Task: estimate the r²SCAN with HSE06 band edges result for Pt on Al's site in GaAl7N8 [Cm] (an ordered alloy, on the 2a site with 4 N neighbours at a mean 1.90 Å).
Answer: lowest stable net charge -3 e

Task: estimate the ωB97M-V//ωB97X-D3(BJ) result for the gas-phase dissociation TaCl3(NEtMe)⁻ → TaCl3⁻ + NEtMe (remark: not checked against measurements; a ground state's spin is unsure; spin-contaminated).
Answer: ΔE of dissociation at 0 K 3.59 eV

Q: What does B3LYP-D4/C-PCM give for the aqueous oxidation of the Si-Si bond of SiH(OH)-Si on an edge of a ten-atom cage cut from silicon and capped with H, as on a (100) face (a cluster model of silicon) by peracetic acid (microsolvated by 3 additional H2O, c(etchant) = 1 mol/L, oxidation in multiple steps) (remark: this method missed its lab check; a lower path may exist)?
A: The Gibbs free energy at 25 °C of the upper point relative to the lower point (points taken from the ωB97M-V barrier) is 66.8 kJ/mol.

Task: estimate the transition-state theory on r²SCAN+rVV10 result for the reaction Ru(tmm)(CO)3 → Ru(tmm)(CO)2* + CO* (Ru(tmm)(CO)3 = tricarbonyl(trimethylenemethane)ruthenium) at a full inhibitor layer of pentanenitrile (bound by BuCN → C5H8N* + ½ H2; 2.5 per nm²) on bare Ru(0001) (1.57 nm² cell, gas at 10 Pa) (remark: not checked against measurements; from a constrained structure, not a true saddle; the inhibitors move aside, over an unknown barrier; the product can fall back, so it assumes a further step that takes 1 s; the top may be a constrained point on the way into the layer; with estimated vibrations).
Answer: log10 of the site-normalized net reaction rate in s⁻¹ at 150 °C, with competing channels neglected -2.3, log10 of the site-normalized net reaction rate in s⁻¹ at 250 °C, with competing channels neglected -3.9 and log10 of the site-normalized net reaction rate in s⁻¹ at 350 °C, with competing channels neglected -5.5

Q: What does PBEsol give for silicon-substituted HfO2 in the antipolar Pbca structure with a dopant cation fraction of 12.5% and plane-by-plane filling of contiguous cation planes normal to the polar cell's b axis (no applied stress or strain, modeled with a Hf28Si4O64 cell) (remark: not checked against measurements)?
A: The shortest edge length of the pseudo-cubic unit cell is 4.931 Å, the second-longest pseudocubic lattice parameter is 5.047 Å and the longest cell edge in the pseudocubic setting is 5.164 Å.

Task: estimate the PBE0-D3(BJ)//ωB97X-D3(BJ) result for the gas-phase ion-pair formation e⁻ + Sb(SiMe3)2 → Sb(SiMe3)⁻ + SiMe3⁺ + e⁻ (remark: not checked against measurements).
Answer: reaction threshold energy from thermochemistry at 0 K 7.31 eV

Task: estimate the r²SCAN+rVV10//rev-vdW-DF2 result for SiH2Cl2 on the Ni/Si-terminated (111) facet of NiSi after preadsorption of 1.9 Cp rings per nm² (periodic surface cell of 1.54 square nanometres) (remark: the same calculation in rev-vdW-DF2 missed its lab check on clean surfaces; an adsorbed state may be short-lived; the clean surface's cell may differ in width).
Answer: change in adsorption energy relative to the clean surface (positive = weaker binding) -0.06 eV

Q: What does HSE06 on r²SCAN+rVV10 geometries give for an unsupported 6-cation-layer ZrO2 (010) slab cleaved from the monoclinic P21/c phase (clean surface, 1×2 supercell) (remark: this method missed its lab check; the k-mesh can miss a band edge)?
A: The IE from the bulk valence band edge (two-face mean) is 8.82 eV.

Q: What does r²SCAN+rVV10 give for the reaction HfI4 → HfI4* (between the inhibitors) at a full inhibitor layer of (dimethylamino)trimethylsilane (bound by SiMe3(NMe2) + H* → SiC3H9* + C2H7N; 2.5 per nm²), less one molecule per cell, on amorphous HfO2 surface bearing 6.7 OH groups per nm² (1.19 nm² periodic slab model) (remark: not checked against measurements; one patch of a glass that a learned potential made)?
A: The energy of the adsorbed products relative to the separated reactants is -2.06 eV.

Task: estimate the B2GP-PLYP-D3(BJ)//ωB97X-D3(BJ) result for the gas-phase bond fission of TaH2Cl2 yielding TaHCl2 + H (remark: not checked against measurements).
Answer: bond dissociation energy at 0 K 2.94 eV

Q: What does r²SCAN+rVV10//rev-vdW-DF2 give for adsorbed CHC on the Ni-terminated (100) surface of δ-Ni2Si (axis setting b < a < c) (periodic surface cell of 1.05 square nanometres) (remark: not checked against measurements; the surface itself rearranges; at best metastable in rev-vdW-DF2)?
A: The average formation energy per adsorbate at a coverage of 11.5 nm⁻², relative to gas-phase CH4 and H2 is 4.42 eV.

Q: What does DD-PBE0 on HSE06 geometries give for O-site N paired with Si-site Ga (N_O–Ga_Si) in α-quartz silica (Q = 0, S = 1, ~C1)?
A: The spin population summed over all Ga atoms is 0.00 electrons, the spin population summed over all N atoms is 1.86 electrons, the spin population summed over all O atoms is 0.13 electrons and the spin population summed over all Si atoms is 0.01 electrons.